Simulation summary

At the r2SCAN level, iridium interstitial in amorphous ZrO2 (q = +1, ensemble mean over amorphous models, lowest-energy site in each) (remark: this method missed its lab check; a learned potential made the glass) shows a distance from Ir to its nearest atom of 1.99 Å.

According to r2SCAN, an extra Ir atom in amorphous WO3 (charge +1, mean over cells' lowest sites) (remark: this method missed its lab check; a learned potential made the glass; charge or spin leaves the guest in some cells; an electronic state is unsure) has a distance from Ir to its nearest atom of 1.93 Å.

At the r2SCAN level, an extra Ir atom in amorphous Na2Si2O5 (charge +1, mean over cells' lowest sites) (remark: this method missed its lab check; a learned potential made the glass) shows a distance from Ir to its nearest atom of 2.04 Å.

According to r2SCAN, a single Ir interstitial in amorphous SiOₓ, x = 1.5 (q = +2, ensemble mean over amorphous models, lowest-energy site in each) (remark: this method missed its lab check; the glass is a bond-switching model) has a distance from Ir to its nearest atom of 2.21 Å.

At the r2SCAN level, an excess Ir atom dissolved in porous OSG (SiCOH) at two methyl groups per three Si (q = +1, ensemble mean over amorphous models, lowest-energy site in each) (remark: this method missed its lab check; the glass is a bond-switching model) shows a distance from Ir to its nearest atom of 1.55 Å.